DFT results

MoTi$_{5}$N$_{6}$ (space group P4/mmm) was studied in r2SCAN+SOC, where its formation energy equals -1.65 eV per atom.

Within DFT-PBEsol, Al$_{7}$Sb (space group P$\bar{6}$m2) is found to have a bulk modulus B$_{0}$ of 71 GPa.